Calculations on a nanosheet of LuSbI6 (space group No. 5) (2-layer stack) with HISS yield an EA of 3.36 eV. With PBEsol, we obtain for Ru3Ta2Si2 (space group No. 160) a computed largest Eg near the Fermi energy of 0.259 eV and a computed E_gap (HOMO-LUMO) of 0.259 eV. Calculations on Mo substituting for Zn (site 2 of 4) in 8H-ZnS (space group P63mc) (1 in 24) with r²SCAN yield a substitutional energy of 3.57 eV. Calculations on Pd_Ni (12-fold site) in Ni3Mg (space group No. 115) (5.56% Pd substitution) with r²SCAN yield an a of 4.732 Å, a length of lattice vector c of 6.694 Å, an average of the 12 shortest interatomic distances from the doping site of 2.614 Å and a relative variation of the volume per atom of 2.150 %. With HSE06, we obtain for V_Ba (q = 0) in BaHAt (space group No. 129) (calculated in a cell of 24 atoms) a computed largest Eg near the Fermi energy of 3.544 eV and a computed E_gap (HOMO-LUMO) of 0.000 eV. With HSE06, we obtain for a (11-20)-oriented surface of Al3CuY2 (space group No. 156) (8.9 Å thick film) a computed bandgap of 0.00 eV. With rVV10, we obtain for a neutral S-on-Hf antisite (site 2 of 4) in Hf4ZrS9Se (space group P3m1) (45-atom cell, from the pure elements) a defect formation energy of 5.11 eV. With r²SCAN, we obtain for Na_Sr in Bi2Mg2Sr (space group No. 2) (1-in-5 replacement) a substitutional energy of 1.56 eV. Calculations on the (110) surface of Al3PAsSb (space group C2221) (11.0 Å film) with HSEsol yield an EA of 3.95 eV. Calculations on a slab cut parallel to the (010) plane of NbW2TiO8 (ca. 10 Å thick, in the ordered crystal's own setting, outermost O sites occupied by Se) with HSE06 yield a computed bandgap of 0.00 eV. Calculations on a (1 0 1)-oriented surface of In2Rh (space group No. 140) (8.6 Å thick film) with PBEsol yield a work function of 4.44 eV. Calculations on the (110) surface of InGaAlP3 (space group Cmc21) (3.9 Å film) with HISS yield an EA of 3.16 eV. With PBEsol, we obtain for Al4Rh3 (space group No. 166) (remark: without LO-TO splitting) a highest-frequency Γ mode without LO–TO splitting of 351 cm^-1. Calculations on NiFeLa4O8 (space group No. 12) with PBEsol+DMFT yield a maximum PM-phase persistent d-shell moment of 3.719 μ_B and a maximum instantaneous local moment of a d shell of 3.760 μ_B. With r2SCAN-L, we obtain for Co substituting for Ir (next to 4 Ir and 4 Ni) in La2Ir5Ni5 (space group Pmmm) (1 in 10) a mean density of states in a window of roughly ±0.4 eV centred on EF of 1.017 states/eV per atom. Calculations on Sr4Ba2N3H3 (space group No. 12) with RS-DDH yield a computed bandgap of 2.87 eV. With HSE06, we obtain for CuCaSb (space group No. 194) (remark: doubtful: it includes the strain energy of another functional's geometry) an E_form of -0.81 eV/atom. Calculations on Fe2Si (space group No. 123) with SevenNet-0 (machine-learned potential) yield an E_form of -0.38 eV/atom. Measurements on Fe2Si (phase not stated) find a formation enthalpy of -77.9 kJ/mol. With rVV10, we obtain for Co_Ga in hexagonal GaTe (space group No. 194) (1-in-16 replacement) a mean density of states in a window of roughly ±0.4 eV centred on EF of 0.147 states/eV per atom, a degree of spin polarisation around EF of -3.09 %, a net spin magnetic moment per cell of 2.003 μ_B and a maximum spin magnetic moment on a single atom of 1.670 μ_B. With PET-OMat-S (machine-learned potential), we obtain for V_K (q = 0) in CoBaKH6 (space group No. 216) (36-atom host supercell, chemical potentials taken from the elemental phases) a defect formation energy of 1.71 eV. Calculations on CrSeI (space group No. 11) with LDA (remark: doubtful) yield an orientationally averaged effective hole mass (harmonic average) of 2.035 m0. Calculations on V_In (q = 0) (site 1 of 2) in Al3GaIn2N6 (space group No. 146) (48-atom host supercell, chemical potentials taken from the elemental phases) with r²SCAN yield a defect formation energy of 5.89 eV. Calculations on Sb_S in Cu2Rb2STe (space group No. 38) (1-in-6 replacement) with PBEsol yield a substitutional energy of 2.45 eV. Calculations on CsRbPdS2 (space group Imm2) with r²SCAN yield a cell volume per atom of 28.1 A^3/atom.